Calculated properties

## the reaction MoBr4* → MoBr3* + Br* on Mo(321)
harmonic transition-state theory on r2SCAN+rVV10//rev-vdW-DF2 results
remark: the same calculation in rev-vdW-DF2 missed its lab check on barriers; it probably has a faster way to split; further bonds break past the saddle
log10 of the forward rate constant in s⁻¹ (200 °C): 12.2
log10 of the forward rate constant in s⁻¹ (300 °C): 12.2
log10 of the forward rate constant in s⁻¹ (400 °C): 12.3
log10 of the backward rate constant in s⁻¹ (300 °C, per site at unit coverages): 9.7
log10 of the reaction probability per collision from the gas (300 °C): 0.0

## reaction Ru(acac)* → Ru(CH3C(O)CHC(CH2)O)* + H* on Ru(10-15), acac: acetylacetonate
harmonic transition-state theory on RPBE//rev-vdW-DF2 results
log10 of the forward rate constant in s⁻¹ (200 °C): 7.1
log10 of the forward rate constant in s⁻¹ (300 °C): 8.0
log10 of the forward rate constant in s⁻¹ (400 °C): 8.6
log10 of the backward rate constant in s⁻¹ (300 °C, per site at unit coverages): 3.1